Compound & Symmetry & Functional & Volume [Å³/atom] \\
\hline
rhombohedral NiInO$_3$ & R3, No. 146 & HSE06 & 10.6 \\
MoAgSbS & R3m & r²SCAN+rVV10 & 19.7 \\
trigonal LuVBi$_2$ & P3m1, No. 156 & r²SCAN+rVV10 & 26.8 \\
hexagonal Lu$_2$Mn$_3$Ru & P6$_3$/mmc, No. 194 & r2SCAN & 17.6 \\